The (010) surface of orthorhombic PtSi (Pnma) (7.2 Å film) was studied in PET-OMat-S (machine-learned potential), where its surface energy equals 1.4 J/m2. tetragonal Na4SSe (101) (P4/mmm) (15.3 Å film) was studied in r2SCAN meta-GGA, where its surface energy equals 0.3 J/m2. Within MACE-MPA-0 (machine-learned potential), rutile vanadium(IV) oxide (100) (6.9 Å film) is found to have a surface energy of 0.8 J/m2. monoclinic NiPtGeSi (010) (P21/m) (7.2 Å film) was studied in DFT (PBEsol) (remark: doubtful: it includes the strain energy of another functional's geometry), where its surface energy equals 1.6 J/m2.